First-principles data

[r2SCAN meta-GGA] GaBiTe₃ (No. 160): DOS within ~0.2 eV of E_F = 0.621 states/eV per atom
[mTASK] KNbO3 (Amm2), at 10 GPa: effective mass of electrons = 0.46 mₑ
[MACE-MPA-0 (machine-learned potential)] lutetium oxysulfide (No. 164): cell volume per atom = 15 Å³ per atom
[r2SCAN meta-GGA] HfV2N2 (Immm): density ρ = 8.899 g/cm³, average distance from each atom to its closest neighbor = 2.021 Å, a = 3.022 Å, b-axis length = 3.893 Å, c-axis lattice parameter = 9.782 Å, mean V-site bond distance (CN = 4) = 2.002 Å
[DD-RSH-CAM] cubic barium titanate (No. 221): calculated E_gap = 4.1 eV [experiment: band gap 3.41 eV (thermal gap from high-temperature equilibrium conductivity (above 600 C), conductivity minimum vs PO2)]
[r2SCAN meta-GGA] WTi₃Ta₄ (No. 123): DOS within ~0.2 eV of E_F = 1.687 states/eV per atom
[DFT (PBEsol)] RhCoAl2 (Fm-3m) (remark: without LO-TO splitting): ω_max(Γ) = 351 1/cm
[HISS] Co₂Nb (No. 194), (0001) plane strained biaxially by +1.6%, remaining dimensions unchanged: DOS within ~0.4 eV of E_F = 0.380 states/eV per atom, spin polarization near the Fermi level = 12.14 %, largest atomic spin magnetic moment = 2.131 μB
[SevenNet-0 (machine-learned potential)] CuMn2InS4 (I-42m): compression modulus = 56 GPa
[r2SCAN meta-GGA] Sc₆O (No. 162): a = 5.712 Å, c-axis lattice parameter = 5.227 Å, density ρ = 3.213 g/cm³, average distance from each atom to its closest neighbor = 2.249 Å, distance from oxygen to the closest atom in its first coordination shell = 2.249 Å, maximum first-shell bond length around oxygen = 2.249 Å
[DFT (PBEsol)] CsZnP (P-6m2), -2.4% uniaxial strain along [1-100]: calculated direct gap E_g,dir = 0.706 eV
[PET-OMAD-S (machine-learned potential)] Nb₆C₅N (No. 162), (0001) biaxial strain, ε = -1%: cell volume per atom = 11 Å³ per atom
[r2SCAN+D3(BJ)] C₆H₂F₂N₂O (No. 19): E_f = -0.2 eV/atom
[HSE06+D3] GaIn₂TeSe₂ (No. 8), -1% uniaxial deformation along [100]: calculated direct gap E_g,dir = 1.312 eV
[DFT (PBEsol)] ZnCo₂Y₃ (No. 123) (remark: doubtful): C11 = 152.4 GPa
[DFT (PBEsol)] AlRbS₂ (No. 15): E_f = -1.3 eV/atom
[PET-OMat-S (machine-learned potential)] Ga₂InMgBa (No. 22): cell volume per atom = 26 Å³ per atom
[DFT-LDA] Mg3AsCl3 (Pm): effective mass of electrons = 0.28 mₑ
[DFT (PBEsol)] CsHgInCl6 (P312) (remark: without LO-TO splitting): ω_max(Γ) = 260 1/cm
[r2SCAN+D3(BJ)] C₈H₈O₂Te₂ (No. 2), at p = 1.5 GPa: cell volume per atom = 10 Å³ per atom
[AM05] BaCa2Pb (Cmcm): E_f = -0.4 eV/atom
[r2SCAN meta-GGA] RuIr (No. 141): DOS within ~0.2 eV of E_F = 0.848 states/eV per atom, average v_F = 6.937 10⁵ m/s
[r2SCAN meta-GGA] GaEr₃O (No. 221): cell volume per atom = 20 Å³ per atom
[PET-OMat-S+D3(BJ) (machine-learned potential)] Nb₆Ti₇Li₂O₃₀ (No. 143): cell volume per atom = 12 Å³ per atom
[MVS] PuRu2Si2 (Fmmm), +3.6% biaxial strain in the (001) plane, other dimensions held (remark: not the ground state): magnetic moment = 0.0 μB per atom
[GW (G0W0 from r2SCAN)] ordered AlAs₀.₂Sb₀.₈ (No. 82): calculated E_gap = 1.9 eV
[r2SCAN meta-GGA] PdMg₂ (No. 225): compression modulus = 62 GPa
[DFT (PBEsol)] Al₃AgTi (No. 156): cell volume per atom = 18 Å³ per atom
[vdW-DF-cx] tetragonal strontium nickel tungstate, +2% strain along the [001] axis, no transverse cell relaxation (remark: doubtful): effective mass of electrons = 0.84 mₑ
[HSE06+D3(BJ)] C10H6Tl2F4N4 (C2/m), at 4 GPa: cell volume per atom = 10 Å³ per atom
[DFT-LDA] AlCo₂RuC (No. 123) (remark: doubtful: the smearing may have much effect on the result): DOS within ~0.2 eV of E_F = 0.726 states/eV per atom, largest atomic spin magnetic moment = 0.000 μB
[PET-OMat-S (machine-learned potential)] NiCsS₂ (No. 71): cell volume per atom = 28 Å³ per atom